DFT results

[PBEsol+DMFT] Ga1 Mn3 Se8 V1 (No. 160), v_{Se}^{×} center (next to 1 Ga, 2 Mn and 1 V), 26-site supercell: maximum PM-phase persistent d-shell moment = 3.123 μB, largest equal-time local magnetic moment of any d shell = 3.383 μB
[PBEsol] C2 Hf3 N3 Zr2 (No. 107): cell volume per atom = 12 Å³/atom
[MS1] C3 Hf8 N3 (No. 2): mean density of states in a window of roughly ±0.4 eV centred on EF = 0.432 states/eV per atom
[HSE06] Cr3 V1 W2(110) (No. 123), film thickness 6.3 Å: work function Φ = 4.9 eV
[rMS-RPBEl] Cu2 Mg1 Se4 Si1 (No. 31), Bi_{Si} center, substituted fraction x = 1/4: calculated maximum gap around the Fermi energy = 1.126 eV, calculated energy separation between the highest filled and lowest empty states = 0.025 eV
[rev-vdW-DF2] Al5 Ti1(010) (No. 12), film thickness 4.3 Å: work function Φ = 4.3 eV
[PET-OMat-S (machine-learned potential)] C1 Mg2 (No. 225), Cd_{Mg} center, substituted fraction x = 1/32: substitution energy E_sub = 1.2 eV
[PET-MAD-S 1.6 (machine-learned potential)] La2 Pt6 Zn1(0001) (No. 164), film thickness 6.1 Å: surface energy = 1.0 J m⁻²